AuGaSeS (space group C2) / PBEsol / electron effective mass: 0.67 mₑ
YGe2TaO8 (space group I-4) / r2SCAN / electron effective mass: 1.66 mₑ
Ga5P4Sb (space group R3m) / r2SCAN (remark: doubtful: the gap is so narrow that the bands may be inverted) / electron effective mass: 0.19 mₑ
Sn2TiS2Se4 (space group P3m1) / HSE06+D3(BJ) / electron effective mass: 0.71 mₑ
Li5PSe (space group P4/mmm) / MS0 / electron effective mass: 0.47 mₑ
ordered K0.5Rb1.5BrClF2 (space group Amm2) / LDA / electron effective mass: 1.12 mₑ
MgZrIrIn (space group F-43m) / WC / electron effective mass: 1.08 mₑ
Ca2TaNO3 (space group Cmcm) / PBEsol / electron effective mass: 0.27 mₑ
Sr3STe2 (space group I4/mmm) / LDA (remark: doubtful) / electron effective mass: 0.32 mₑ
SrPdO3 (space group P63mc) / r2SCAN+D3(BJ) / electron effective mass: 1.60 mₑ
La2SeO5 (space group Aem2) / HSE06+D3(BJ) / electron effective mass: 2.13 mₑ
ordered Ga0.25Al0.75As0.5Sb0.5 (space group P-4m2) / HSE06 / electron effective mass: 0.14 mₑ
NaLi2AsBr6 (space group R-3) / GAM (remark: doubtful) / electron effective mass: 0.92 mₑ
GaAlTeSSe (space group P1) / r2SCAN+D3(BJ) / electron effective mass: 0.33 mₑ
Ba4MgTe5 (space group R-3m) / HSE06 / electron effective mass: 0.39 mₑ
ordered HgAs0.25P1.75 (space group P1) / HSE06 / electron effective mass: 0.28 mₑ
BaRaCaWO6 (space group F-43m) / vdW-DF2 / electron effective mass: 0.91 mₑ
ScSiSe3 (space group R-3) / LDA+SOC / electron effective mass: 1.01 mₑ
SrCa2Cd3O6 (space group C2/m) / EV93 / electron effective mass: 0.31 mₑ
Mg2BeTe3 (space group Cc) / PBEsol+D3(BJ) / electron effective mass: 0.37 mₑ
Rb2ZnSnTe4 (space group I-42m) / PBEsol / electron effective mass: 0.30 mₑ
Ca3BPO3 (space group P63/mmc) / LDA / electron effective mass: 0.29 mₑ
MgHgSn2As4 (space group I-4) / HISS+SOC / electron effective mass: 0.05 mₑ
YAgF4 (space group P4/mmm) / TASK / electron effective mass: 0.69 mₑ